Relaxed structures from a DFT study of the reaction O-H* + GaCl3 → O-GaCl2* + HCl (first ligand exchange) on amorphous InGaZnO4 with 6.9 OH per nm²

They can include metastable forms, forms that only their symmetry keeps from distorting, and reference structures, such as a clean host or a free molecule. Many lattices were held, and may come from another functional. Learned potentials proposed many of the starting structures, and made any amorphous part.

A slab (3 Cl, 13 Ga, 14 H, 12 In, 55 O and 12 Zn atoms), relaxed in r2SCAN+rVV10 with the first 49 atoms held:
109
Lattice="10.829 0 0 0.3179 10.7511 0 0 0 27.5" pbc="T T F"
H 6.159 1.301 6.038
H 9.985 6.903 6
O 6.706 1.677 6.732
H 1.831 8.44 6.737
O 10.09 6.826 6.95
O 8.868 9.608 7.05
H 6.772 5.285 7.134
O 2.513 8.651 7.381
H 3.297 10.146 7.561
Zn 3.717 7.121 7.902
Zn 6.086 3.032 8.03
O 6.423 4.947 7.963
O 2.601 5.678 8.016
In 7.698 0.346 8.124
Zn 0.766 6.134 8.088
Ga 9.493 8.29 8.071
O 3.888 10.652 8.162
O 5.386 7.717 8.442
O 4.489 2.702 9.114
O 0.259 7.92 9.051
O 1.716 3.176 9.243
Zn 1.709 9.127 9.236
Ga 4.83 9.322 9.173
O 7.258 2.042 9.269
In 2.622 1.39 9.402
H 9.552 5.044 9.396
O 10.501 5.272 9.447
O 6.345 10.305 9.376
O 8.415 7.617 9.45
In 3.377 4.463 9.578
In 6.727 6.307 9.645
O 9.246 10.389 9.787
O 0.994 0.127 9.881
O 3.435 8.629 10.243
In 5.629 1.426 10.6
O 8.09 4.944 10.619
O 4.987 5.459 10.582
Ga 10.218 0.599 10.681
O 9.913 2.411 10.734
Zn 8.079 2.971 10.749
In 10.23 7.105 10.838
In 7.68 9.351 10.783
In 0.573 3.853 10.89
O 3.678 0.929 11.12
O 2.184 5.177 11.183
Zn 4.381 7.154 11.381
O 6.287 7.765 11.385
O 6.467 2.804 11.964
Zn 2.419 8.977 11.968
O 0.568 8.512 11.869
O 6.581 0.07 11.982
O 1.539 2.343 12.114
O 10.41 5.54 12.223
Zn 5.665 4.574 12.295
Ga 8.681 4.978 12.438
O 8.773 8.31 12.434
O 9.944 0.349 12.523
Ga 2.901 1.186 12.875
O 3.279 7.305 12.908
Ga 7.121 7.547 13.091
Ga 10.279 9.339 13.078
O 8.922 3.293 13.194
O 7.185 5.712 13.235
In 2.273 5.441 13.286
O 3.058 10.094 13.338
In 10.766 2.159 13.456
In 6.529 1.246 13.615
O 4.254 4.63 13.669
O 4.449 1.668 13.896
O 5.995 8.492 14.192
Zn 4.085 8.579 14.181
O 1.645 1.33 14.47
O 1.006 4.058 14.506
Ga 4.747 3.269 14.777
O 10.808 9.629 14.818
O 1.161 6.644 14.867
O 6.613 2.942 15.02
Ga 8.41 3.345 14.997
O 7.43 0.032 15.094
Zn 1.897 10.277 15.211
H 1.754 7.283 15.34
O 8.39 7.902 15.4
O 9.75 2.12 15.457
O 9.137 4.961 15.507
Ga 7.016 9.173 15.584
Ga 0.189 5.28 15.731
O 2.849 8.612 15.718
Zn 9.228 0.327 15.788
In 1.566 2.543 16.125
Zn 10.231 8.417 16.191
O 3.662 3.187 16.307
Ga 8.312 6.355 16.406
H 3.242 8.628 16.6
H 3.797 3.895 16.948
O 1.473 0.645 17.007
O 10.147 6.67 17.078
O 6.013 8.899 17.071
O 0.943 4.264 17.16
O 6.818 5.931 17.268
O 9.996 10.009 17.334
H 6.37 6.76 17.505
H 0.761 0.381 17.608
H 6.187 9.498 17.804
H 0.522 4.283 18.044
H 9.453 9.88 18.122
Ga 10.509 6.901 18.927
Cl 1.617 7.857 18.914
Cl 8.848 8.124 19.627
Cl 10.442 4.933 19.854

A slab (3 Cl, 13 Ga, 14 H, 12 In, 55 O and 12 Zn atoms), relaxed in r2SCAN+rVV10 with the first 49 atoms held:
109
Lattice="10.829 0 0 0.3179 10.7511 0 0 0 27.5" pbc="T T F"
H 6.159 1.301 6.038
H 9.985 6.903 6
O 6.706 1.677 6.732
H 1.831 8.44 6.737
O 10.09 6.826 6.95
O 8.868 9.608 7.05
H 6.772 5.285 7.134
O 2.513 8.651 7.381
H 3.297 10.146 7.561
Zn 3.717 7.121 7.902
Zn 6.086 3.032 8.03
O 6.423 4.947 7.963
O 2.601 5.678 8.016
In 7.698 0.346 8.124
Zn 0.766 6.134 8.088
Ga 9.493 8.29 8.071
O 3.888 10.652 8.162
O 5.386 7.717 8.442
O 4.489 2.702 9.114
O 0.259 7.92 9.051
O 1.716 3.176 9.243
Zn 1.709 9.127 9.236
Ga 4.83 9.322 9.173
O 7.258 2.042 9.269
In 2.622 1.39 9.402
H 9.552 5.044 9.396
O 10.501 5.272 9.447
O 6.345 10.305 9.376
O 8.415 7.617 9.45
In 3.377 4.463 9.578
In 6.727 6.307 9.645
O 9.246 10.389 9.787
O 0.994 0.127 9.881
O 3.435 8.629 10.243
In 5.629 1.426 10.6
O 8.09 4.944 10.619
O 4.987 5.459 10.582
Ga 10.218 0.599 10.681
O 9.913 2.411 10.734
Zn 8.079 2.971 10.749
In 10.23 7.105 10.838
In 7.68 9.351 10.783
In 0.573 3.853 10.89
O 3.678 0.929 11.12
O 2.184 5.177 11.183
Zn 4.381 7.154 11.381
O 6.287 7.765 11.385
O 6.467 2.804 11.964
Zn 2.419 8.977 11.968
O 0.549 8.518 11.891
O 6.581 0.07 11.974
O 1.528 2.343 12.124
O 10.398 5.53 12.219
Zn 5.667 4.566 12.29
Ga 8.669 4.979 12.442
O 9.953 0.333 12.534
O 8.75 8.307 12.494
Ga 2.893 1.183 12.878
O 3.318 7.333 12.918
Ga 7.073 7.549 13.081
Ga 10.271 9.328 13.134
O 8.906 3.285 13.195
O 7.168 5.715 13.23
In 2.346 5.469 13.269
O 3.017 10.108 13.342
In 10.742 2.148 13.451
In 6.543 1.271 13.594
O 4.246 4.568 13.627
O 4.453 1.641 13.885
O 5.974 8.465 14.213
Zn 4.047 8.622 14.244
O 1.619 1.358 14.491
O 1.025 4.085 14.501
O 1.079 6.756 14.629
Ga 4.721 3.238 14.787
O 10.722 9.63 14.91
O 7.468 0.045 15.032
O 6.602 2.951 15.005
Ga 8.385 3.394 15.005
H 1.659 7.385 15.139
Zn 1.823 10.352 15.268
O 9.131 5.062 15.356
O 9.751 2.201 15.489
Ga 10.976 5.414 15.496
Ga 6.898 9.283 15.601
O 2.697 8.674 15.691
Zn 9.216 0.394 15.793
O 8.245 8.002 15.779
In 1.561 2.662 16.103
O 3.661 3.119 16.325
Zn 10.107 8.512 16.396
Ga 8.276 6.312 16.469
H 3.102 8.505 16.553
H 3.77 3.999 16.772
Cl 3.72 6.012 16.901
O 5.642 9.466 16.883
O 1.354 0.833 17.066
O 1.125 4.691 17.143
H 2.046 5.16 17.106
O 10.15 6.655 17.058
O 6.977 5.446 17.299
H 6.108 5.879 17.286
H 5.598 10.35 17.26
O 9.939 10.156 17.447
H 0.611 0.645 17.655
H 9.325 10.168 18.188
Ga 10.892 5.65 18.476
Cl 9.501 4.162 19.106
Cl 1.191 6.857 19.792

A slab (3 Cl, 13 Ga, 14 H, 12 In, 55 O and 12 Zn atoms), relaxed in r2SCAN+rVV10 with the first 49 atoms held:
109
Lattice="10.829 0 0 0.3179 10.7511 0 0 0 27.5" pbc="T T F"
H 6.159 1.301 6.038
H 9.985 6.903 6
O 6.706 1.677 6.732
H 1.831 8.44 6.737
O 10.09 6.826 6.95
O 8.868 9.608 7.05
H 6.772 5.285 7.134
O 2.513 8.651 7.381
H 3.297 10.146 7.561
Zn 3.717 7.121 7.902
Zn 6.086 3.032 8.03
O 6.423 4.947 7.963
O 2.601 5.678 8.016
In 7.698 0.346 8.124
Zn 0.766 6.134 8.088
Ga 9.493 8.29 8.071
O 3.888 10.652 8.162
O 5.386 7.717 8.442
O 4.489 2.702 9.114
O 0.259 7.92 9.051
O 1.716 3.176 9.243
Zn 1.709 9.127 9.236
Ga 4.83 9.322 9.173
O 7.258 2.042 9.269
In 2.622 1.39 9.402
H 9.552 5.044 9.396
O 10.501 5.272 9.447
O 6.345 10.305 9.376
O 8.415 7.617 9.45
In 3.377 4.463 9.578
In 6.727 6.307 9.645
O 9.246 10.389 9.787
O 0.994 0.127 9.881
O 3.435 8.629 10.243
In 5.629 1.426 10.6
O 8.09 4.944 10.619
O 4.987 5.459 10.582
Ga 10.218 0.599 10.681
O 9.913 2.411 10.734
Zn 8.079 2.971 10.749
In 10.23 7.105 10.838
In 7.68 9.351 10.783
In 0.573 3.853 10.89
O 3.678 0.929 11.12
O 2.184 5.177 11.183
Zn 4.381 7.154 11.381
O 6.287 7.765 11.385
O 6.467 2.804 11.964
Zn 2.419 8.977 11.968
O 0.562 8.505 11.894
O 6.561 0.063 11.972
O 1.534 2.344 12.127
O 10.395 5.523 12.22
Zn 5.673 4.576 12.292
O 8.765 8.32 12.444
O 9.962 0.326 12.528
Ga 8.666 4.971 12.45
Ga 2.9 1.192 12.879
O 3.314 7.328 12.916
Ga 7.106 7.572 13.109
Ga 10.276 9.323 13.125
O 8.899 3.255 13.174
O 7.165 5.728 13.223
In 2.343 5.46 13.262
O 3.017 10.114 13.34
In 10.745 2.129 13.442
In 6.536 1.271 13.584
O 4.259 4.593 13.645
O 4.447 1.653 13.904
O 5.98 8.532 14.232
Zn 4.067 8.631 14.191
O 1.631 1.359 14.503
O 1.038 4.09 14.486
O 1.059 6.757 14.627
Ga 4.73 3.255 14.799
O 10.763 9.632 14.893
O 7.519 0.062 14.985
O 6.601 2.931 15.014
Ga 8.388 3.338 14.988
H 1.65 7.386 15.116
Zn 1.83 10.338 15.248
O 9.129 5.006 15.289
O 8.361 7.878 15.318
O 9.775 2.179 15.476
Ga 10.957 5.397 15.475
Ga 7.084 9.243 15.55
O 2.76 8.682 15.668
Zn 9.254 0.392 15.854
In 1.548 2.671 16.099
O 3.636 3.209 16.319
Ga 8.22 6.31 16.261
Zn 10.098 8.443 16.282
H 3.018 8.309 16.524
H 3.722 4.088 16.772
O 1.292 0.827 17.033
O 6.781 5.578 16.975
O 10.047 6.624 17.012
O 0.984 4.623 17.156
H 1.888 5.134 17.223
Cl 3.472 6.086 17.183
H 6.049 6.18 17.169
O 6.651 9.112 17.3
O 9.668 9.98 17.407
H 5.971 9.711 17.622
H 0.783 0.673 17.837
H 8.827 9.873 17.875
Ga 10.609 5.507 18.429
Cl 9.132 3.993 18.75
Cl 0.771 6.51 19.996

A slab (3 Cl, 13 Ga, 14 H, 12 In, 55 O and 12 Zn atoms), relaxed in r2SCAN+rVV10 with the first 49 atoms held:
109
Lattice="10.829 0 0 0.3179 10.7511 0 0 0 27.5" pbc="T T F"
H 6.159 1.301 6.038
H 9.985 6.903 6
O 6.706 1.677 6.732
H 1.831 8.44 6.737
O 10.09 6.826 6.95
O 8.868 9.608 7.05
H 6.772 5.285 7.134
O 2.513 8.651 7.381
H 3.297 10.146 7.561
Zn 3.717 7.121 7.902
Zn 6.086 3.032 8.03
O 6.423 4.947 7.963
O 2.601 5.678 8.016
In 7.698 0.346 8.124
Zn 0.766 6.134 8.088
Ga 9.493 8.29 8.071
O 3.888 10.652 8.162
O 5.386 7.717 8.442
O 4.489 2.702 9.114
O 0.259 7.92 9.051
O 1.716 3.176 9.243
Zn 1.709 9.127 9.236
Ga 4.83 9.322 9.173
O 7.258 2.042 9.269
In 2.622 1.39 9.402
H 9.552 5.044 9.396
O 10.501 5.272 9.447
O 6.345 10.305 9.376
O 8.415 7.617 9.45
In 3.377 4.463 9.578
In 6.727 6.307 9.645
O 9.246 10.389 9.787
O 0.994 0.127 9.881
O 3.435 8.629 10.243
In 5.629 1.426 10.6
O 8.09 4.944 10.619
O 4.987 5.459 10.582
Ga 10.218 0.599 10.681
O 9.913 2.411 10.734
Zn 8.079 2.971 10.749
In 10.23 7.105 10.838
In 7.68 9.351 10.783
In 0.573 3.853 10.89
O 3.678 0.929 11.12
O 2.184 5.177 11.183
Zn 4.381 7.154 11.381
O 6.287 7.765 11.385
O 6.467 2.804 11.964
Zn 2.419 8.977 11.968
O 0.566 8.5 11.895
O 6.578 0.07 11.983
O 1.529 2.305 12.086
O 10.394 5.533 12.217
Zn 5.665 4.572 12.299
Ga 8.669 4.97 12.446
O 8.768 8.316 12.447
O 9.956 0.332 12.532
Ga 2.894 1.194 12.878
O 3.307 7.326 12.918
Ga 7.111 7.552 13.088
Ga 10.282 9.326 13.117
O 8.898 3.268 13.188
O 7.168 5.717 13.224
In 2.314 5.456 13.26
O 3.024 10.111 13.347
In 10.762 2.155 13.438
In 6.535 1.273 13.602
O 4.254 4.615 13.662
O 4.447 1.656 13.901
O 6.002 8.504 14.206
Zn 4.086 8.625 14.187
O 0.997 4.065 14.38
O 1.641 1.379 14.503
O 1.123 6.696 14.746
Ga 4.704 3.255 14.797
O 10.796 9.624 14.876
O 6.589 2.956 15.028
Ga 8.389 3.346 14.997
O 7.466 0.072 15.07
Zn 1.878 10.334 15.23
H 1.712 7.307 15.253
O 9.1 5.011 15.376
O 8.421 7.939 15.417
O 9.762 2.157 15.471
Ga 0.16 5.293 15.527
Ga 7.056 9.214 15.561
O 2.823 8.661 15.718
Zn 9.263 0.346 15.788
In 1.465 2.633 16.149
O 3.583 3.232 16.3
Zn 10.213 8.418 16.293
Ga 8.311 6.36 16.376
H 3.237 8.588 16.587
H 3.669 4.035 16.845
O 1.381 0.726 17.035
O 0.802 4.407 17.081
O 10.115 6.636 17.098
O 6.157 9.013 17.126
O 6.771 6.044 17.198
H 6.374 6.896 17.444
O 9.929 10.029 17.397
H 0.672 0.489 17.647
H 6.017 9.821 17.628
Cl 3.797 6.15 17.752
H 9.289 9.992 18.114
Ga 10.684 5.341 18.374
H 2.75 6.171 18.542
Cl 8.987 4.214 19.041
Cl 1.103 6.265 19.877

A slab (3 Cl, 13 Ga, 14 H, 12 In, 55 O and 12 Zn atoms), relaxed in r2SCAN+rVV10 with the first 49 atoms held:
109
Lattice="10.829 0 0 0.3179 10.7511 0 0 0 27.5" pbc="T T F"
H 6.159 1.301 6.038
H 9.985 6.903 6
O 6.706 1.677 6.732
H 1.831 8.44 6.737
O 10.09 6.826 6.95
O 8.868 9.608 7.05
H 6.772 5.285 7.134
O 2.513 8.651 7.381
H 3.297 10.146 7.561
Zn 3.717 7.121 7.902
Zn 6.086 3.032 8.03
O 6.423 4.947 7.963
O 2.601 5.678 8.016
In 7.698 0.346 8.124
Zn 0.766 6.134 8.088
Ga 9.493 8.29 8.071
O 3.888 10.652 8.162
O 5.386 7.717 8.442
O 4.489 2.702 9.114
O 0.259 7.92 9.051
O 1.716 3.176 9.243
Zn 1.709 9.127 9.236
Ga 4.83 9.322 9.173
O 7.258 2.042 9.269
In 2.622 1.39 9.402
H 9.552 5.044 9.396
O 10.501 5.272 9.447
O 6.345 10.305 9.376
O 8.415 7.617 9.45
In 3.377 4.463 9.578
In 6.727 6.307 9.645
O 9.246 10.389 9.787
O 0.994 0.127 9.881
O 3.435 8.629 10.243
In 5.629 1.426 10.6
O 8.09 4.944 10.619
O 4.987 5.459 10.582
Ga 10.218 0.599 10.681
O 9.913 2.411 10.734
Zn 8.079 2.971 10.749
In 10.23 7.105 10.838
In 7.68 9.351 10.783
In 0.573 3.853 10.89
O 3.678 0.929 11.12
O 2.184 5.177 11.183
Zn 4.381 7.154 11.381
O 6.287 7.765 11.385
O 6.467 2.804 11.964
Zn 2.419 8.977 11.968
O 0.558 8.519 11.871
O 6.56 0.057 11.983
O 1.557 2.374 12.138
O 10.413 5.542 12.215
Zn 5.649 4.551 12.284
Ga 8.688 4.975 12.436
O 9.966 0.343 12.532
O 8.762 8.31 12.465
Ga 2.913 1.194 12.891
O 3.276 7.3 12.899
Ga 7.104 7.551 13.054
Ga 10.281 9.334 13.104
O 8.939 3.313 13.217
In 2.262 5.423 13.297
O 7.211 5.723 13.256
O 3.083 10.095 13.322
In 10.775 2.168 13.469
In 6.505 1.22 13.626
O 4.289 4.668 13.694
O 4.448 1.732 13.909
O 5.979 8.371 14.23
Zn 4.064 8.58 14.182
O 1.63 1.279 14.465
O 0.944 4.043 14.547
Ga 4.826 3.327 14.835
O 1.19 6.587 14.827
O 10.74 9.522 14.873
O 6.663 2.851 15.033
Ga 8.448 3.323 15.025
O 7.762 10.679 15.022
H 5.624 5.879 15.133
Zn 1.842 10.235 15.229
H 1.733 7.256 15.305
O 9.749 2.067 15.454
Ga 6.901 9.179 15.633
O 9.061 4.962 15.657
O 2.856 8.618 15.734
Zn 9.204 0.278 15.77
Ga 0.178 5.307 15.823
O 8.198 7.827 15.8
O 5.976 5.533 15.967
In 1.6 2.513 16.106
Ga 7.689 6.113 16.193
O 3.684 3.199 16.32
Zn 10.1 8.335 16.314
H 3.384 8.743 16.537
H 3.751 3.968 16.901
O 5.609 9.337 16.891
O 1.467 0.616 17.012
O 0.959 4.176 17.172
O 10.593 6.687 17.152
O 9.947 10.005 17.351
H 5.673 10.137 17.421
H 0.718 0.39 17.582
H 0.676 4.214 18.105
H 9.468 9.958 18.186
Cl 7.745 5.879 18.497
Ga 9.957 6.482 18.847
Cl 10.783 4.828 19.984
Cl 9.849 8.284 20.014

A slab (3 Cl, 13 Ga, 14 H, 12 In, 55 O and 12 Zn atoms), relaxed in r2SCAN+rVV10 with the first 49 atoms held:
109
Lattice="10.829 0 0 0.3179 10.7511 0 0 0 27.5" pbc="T T F"
H 6.159 1.301 6.038
H 9.985 6.903 6
O 6.706 1.677 6.732
H 1.831 8.44 6.737
O 10.09 6.826 6.95
O 8.868 9.608 7.05
H 6.772 5.285 7.134
O 2.513 8.651 7.381
H 3.297 10.146 7.561
Zn 3.717 7.121 7.902
Zn 6.086 3.032 8.03
O 6.423 4.947 7.963
O 2.601 5.678 8.016
In 7.698 0.346 8.124
Zn 0.766 6.134 8.088
Ga 9.493 8.29 8.071
O 3.888 10.652 8.162
O 5.386 7.717 8.442
O 4.489 2.702 9.114
O 0.259 7.92 9.051
O 1.716 3.176 9.243
Zn 1.709 9.127 9.236
Ga 4.83 9.322 9.173
O 7.258 2.042 9.269
In 2.622 1.39 9.402
H 9.552 5.044 9.396
O 10.501 5.272 9.447
O 6.345 10.305 9.376
O 8.415 7.617 9.45
In 3.377 4.463 9.578
In 6.727 6.307 9.645
O 9.246 10.389 9.787
O 0.994 0.127 9.881
O 3.435 8.629 10.243
In 5.629 1.426 10.6
O 8.09 4.944 10.619
O 4.987 5.459 10.582
Ga 10.218 0.599 10.681
O 9.913 2.411 10.734
Zn 8.079 2.971 10.749
In 10.23 7.105 10.838
In 7.68 9.351 10.783
In 0.573 3.853 10.89
O 3.678 0.929 11.12
O 2.184 5.177 11.183
Zn 4.381 7.154 11.381
O 6.287 7.765 11.385
O 6.467 2.804 11.964
Zn 2.419 8.977 11.968
O 0.571 8.497 11.889
O 6.593 0.074 11.99
O 1.536 2.354 12.117
O 10.396 5.523 12.219
Zn 5.666 4.576 12.3
O 8.777 8.318 12.426
O 9.957 0.345 12.529
Ga 8.673 4.95 12.464
Ga 2.894 1.197 12.87
O 3.3 7.318 12.907
Ga 7.13 7.55 13.089
Ga 10.283 9.337 13.09
O 8.884 3.253 13.223
O 7.171 5.716 13.228
In 2.302 5.428 13.282
O 3.033 10.107 13.337
In 10.755 2.18 13.457
In 6.551 1.292 13.597
O 4.255 4.608 13.669
O 4.453 1.648 13.877
Zn 4.089 8.615 14.149
O 5.994 8.509 14.187
O 1.641 1.352 14.469
O 1 4.069 14.528
Ga 4.708 3.238 14.785
O 1.314 6.621 14.837
O 10.812 9.647 14.841
O 6.586 2.967 15.013
O 7.409 0.095 15.135
Ga 8.399 3.335 15.066
Zn 1.903 10.308 15.194
H 1.881 7.283 15.296
O 8.404 7.953 15.307
O 9.144 4.987 15.374
O 9.769 2.118 15.478
Ga 7.05 9.204 15.532
Ga 0.233 5.345 15.742
O 2.9 8.674 15.741
Zn 9.237 0.326 15.784
In 1.506 2.557 16.132
Zn 10.355 8.421 16.239
O 3.608 3.135 16.289
Ga 8.523 6.425 16.309
H 3.336 8.72 16.6
O 10.269 6.678 16.939
O 1.434 0.649 17.025
H 3.893 3.634 17.076
O 6.189 8.806 17.117
O 0.863 4.249 17.21
O 7.007 6.32 17.374
H 6.596 7.238 17.45
O 9.978 10.011 17.366
H 0.672 0.397 17.567
H 6.167 9.495 17.788
Cl 8.031 3.424 18.036
H 0.276 4.231 17.975
H 9.395 9.95 18.128
Ga 6.797 5.078 18.796
Cl 4.677 4.642 18.891
Cl 7.598 5.963 20.568

A slab (3 Cl, 13 Ga, 14 H, 12 In, 55 O and 12 Zn atoms), relaxed in r2SCAN+rVV10 with the first 49 atoms held:
109
Lattice="10.829 0 0 0.3179 10.7511 0 0 0 27.5" pbc="T T F"
H 6.159 1.301 6.038
H 9.985 6.903 6
O 6.706 1.677 6.732
H 1.831 8.44 6.737
O 10.09 6.826 6.95
O 8.868 9.608 7.05
H 6.772 5.285 7.134
O 2.513 8.651 7.381
H 3.297 10.146 7.561
Zn 3.717 7.121 7.902
Zn 6.086 3.032 8.03
O 6.423 4.947 7.963
O 2.601 5.678 8.016
In 7.698 0.346 8.124
Zn 0.766 6.134 8.088
Ga 9.493 8.29 8.071
O 3.888 10.652 8.162
O 5.386 7.717 8.442
O 4.489 2.702 9.114
O 0.259 7.92 9.051
O 1.716 3.176 9.243
Zn 1.709 9.127 9.236
Ga 4.83 9.322 9.173
O 7.258 2.042 9.269
In 2.622 1.39 9.402
H 9.552 5.044 9.396
O 10.501 5.272 9.447
O 6.345 10.305 9.376
O 8.415 7.617 9.45
In 3.377 4.463 9.578
In 6.727 6.307 9.645
O 9.246 10.389 9.787
O 0.994 0.127 9.881
O 3.435 8.629 10.243
In 5.629 1.426 10.6
O 8.09 4.944 10.619
O 4.987 5.459 10.582
Ga 10.218 0.599 10.681
O 9.913 2.411 10.734
Zn 8.079 2.971 10.749
In 10.23 7.105 10.838
In 7.68 9.351 10.783
In 0.573 3.853 10.89
O 3.678 0.929 11.12
O 2.184 5.177 11.183
Zn 4.381 7.154 11.381
O 6.287 7.765 11.385
O 6.467 2.804 11.964
Zn 2.419 8.977 11.968
O 0.571 8.499 11.887
O 6.589 0.072 11.989
O 1.536 2.355 12.12
O 10.398 5.525 12.22
Zn 5.666 4.575 12.3
O 8.777 8.318 12.426
O 9.957 0.346 12.529
Ga 8.674 4.953 12.461
Ga 2.893 1.195 12.871
O 3.298 7.316 12.906
Ga 7.131 7.548 13.09
Ga 10.283 9.337 13.089
O 8.888 3.258 13.219
O 7.173 5.714 13.229
In 2.3 5.426 13.282
O 3.034 10.105 13.339
In 10.757 2.179 13.462
In 6.543 1.284 13.599
O 4.256 4.611 13.671
O 4.449 1.649 13.879
O 5.992 8.508 14.185
Zn 4.088 8.609 14.151
O 1.641 1.347 14.472
O 0.998 4.063 14.532
Ga 4.71 3.24 14.786
O 1.31 6.614 14.838
O 10.811 9.642 14.84
O 6.585 2.96 15.012
O 7.409 0.09 15.132
Ga 8.396 3.33 15.056
Zn 1.904 10.302 15.194
H 1.877 7.278 15.296
O 8.4 7.945 15.307
O 9.136 4.974 15.397
O 9.76 2.114 15.479
Ga 7.048 9.201 15.528
Ga 0.228 5.336 15.746
O 2.897 8.666 15.742
Zn 9.236 0.322 15.786
In 1.521 2.552 16.135
Zn 10.355 8.413 16.234
O 3.618 3.13 16.295
Ga 8.516 6.421 16.32
H 3.333 8.708 16.601
O 10.267 6.673 16.94
O 1.433 0.644 17.024
H 3.882 3.668 17.063
O 6.176 8.822 17.112
O 0.875 4.245 17.21
O 6.995 6.359 17.379
H 6.591 7.286 17.436
O 9.973 10.001 17.363
H 0.676 0.394 17.573
H 6.194 9.502 17.792
H 0.307 4.236 17.989
Cl 7.938 3.465 18.107
H 9.394 9.941 18.128
Cl 4.575 4.773 18.83
Ga 6.714 5.144 18.809
Cl 7.447 6.047 20.601

A slab (3 Cl, 13 Ga, 14 H, 12 In, 55 O and 12 Zn atoms), relaxed in r2SCAN+rVV10 with the first 49 atoms held:
109
Lattice="10.829 0 0 0.3179 10.7511 0 0 0 27.5" pbc="T T F"
H 6.159 1.301 6.038
H 9.985 6.903 6
O 6.706 1.677 6.732
H 1.832 8.44 6.737
O 10.09 6.826 6.95
O 8.868 9.608 7.05
H 6.772 5.285 7.134
O 2.513 8.651 7.381
H 3.297 10.146 7.561
Zn 3.717 7.121 7.902
Zn 6.086 3.032 8.03
O 6.423 4.947 7.963
O 2.601 5.678 8.016
In 7.698 0.346 8.124
Zn 0.766 6.134 8.088
Ga 9.493 8.29 8.071
O 3.888 10.652 8.162
O 5.386 7.717 8.442
O 4.489 2.702 9.114
O 0.259 7.92 9.051
O 1.716 3.176 9.243
Zn 1.709 9.127 9.236
Ga 4.83 9.322 9.173
O 7.258 2.042 9.269
In 2.622 1.39 9.402
H 9.552 5.044 9.396
O 10.501 5.272 9.447
O 8.415 7.617 9.45
O 6.345 10.305 9.376
In 3.377 4.463 9.578
In 6.727 6.307 9.645
O 9.246 10.39 9.787
O 0.994 0.127 9.881
O 3.435 8.628 10.243
In 5.629 1.426 10.6
O 8.09 4.944 10.619
O 4.987 5.459 10.582
Ga 10.218 0.599 10.681
O 9.913 2.411 10.734
Zn 8.079 2.971 10.749
In 10.23 7.105 10.838
In 7.68 9.351 10.783
In 0.573 3.853 10.89
O 3.678 0.929 11.12
O 2.184 5.177 11.183
Zn 4.381 7.154 11.381
O 6.286 7.765 11.385
O 6.467 2.804 11.964
Zn 2.419 8.978 11.968
O 0.571 8.499 11.888
O 6.591 0.073 11.99
O 1.535 2.354 12.119
O 10.397 5.525 12.219
Zn 5.668 4.577 12.3
O 8.777 8.319 12.428
O 9.956 0.346 12.53
Ga 8.674 4.953 12.462
Ga 2.895 1.197 12.87
O 3.301 7.319 12.907
Ga 7.13 7.549 13.089
Ga 10.283 9.338 13.091
O 8.887 3.258 13.222
O 7.172 5.716 13.227
In 2.304 5.428 13.282
O 3.036 10.107 13.337
In 10.757 2.179 13.462
In 6.552 1.289 13.598
O 4.257 4.61 13.668
O 4.455 1.649 13.877
Zn 4.091 8.616 14.149
O 5.996 8.506 14.191
O 1.646 1.351 14.471
O 1.003 4.067 14.533
Ga 4.714 3.24 14.783
O 1.318 6.619 14.837
O 10.816 9.649 14.84
O 6.59 2.965 15.013
O 7.41 0.091 15.136
Ga 8.402 3.338 15.062
Zn 1.909 10.309 15.197
H 1.886 7.282 15.293
O 8.409 7.95 15.314
O 9.146 4.985 15.386
O 9.766 2.117 15.477
Ga 7.054 9.2 15.536
Ga 0.237 5.343 15.746
O 2.901 8.673 15.742
Zn 9.236 0.327 15.79
In 1.521 2.56 16.132
Zn 10.367 8.419 16.236
O 3.619 3.139 16.29
Ga 8.53 6.425 16.322
H 3.337 8.716 16.601
O 10.28 6.68 16.942
O 1.44 0.652 17.026
H 3.904 3.641 17.074
O 6.191 8.806 17.121
O 0.876 4.25 17.21
O 7.017 6.331 17.392
O 9.985 10.009 17.366
H 6.605 7.25 17.461
H 0.679 0.402 17.568
H 6.175 9.496 17.791
H 0.308 4.241 17.989
Cl 8.026 3.434 18.07
H 9.411 9.946 18.134
Ga 6.793 5.093 18.817
Cl 4.668 4.664 18.884
Cl 7.568 5.982 20.597
